First-principles data

## amorphous InGaZnO4 (cooled at 270 K/ps), O atom (of a hydroxyl; neighbours Zn at 2.08 Å (which has 4 O), In at 2.22 Å (6 O), In at 2.25 Å (6 O); H at 0.971 Å; 0.97 Å from the defect) at interstitial H (charge +1; as a hydroxyl; nearest metals In at 2.7 Å, Zn at 2.8 Å, In at 2.8 Å, In at 3.1 Å and In at 3.1 Å), 1 eV broadening, energy scale calibrated to ZnO's measured peak
r2SCAN with a full core hole results
remark: such values missed their lab check; a learned potential made the glass; includes a lasting rearrangement of the glass
onset of the O K-edge absorption (where the cross-section reaches 0.25 Mb): 533.69 eV
centroid of the O K-edge absorption (over 528 to 548 eV): 539.22 eV
peak energy of the O K-edge absorption (1st of 3 peaks): 535.8 eV
peak energy of the O K-edge absorption (2nd of 3 peaks): 538.6 eV
peak energy of the O K-edge absorption (3rd of 3 peaks): 546.2 eV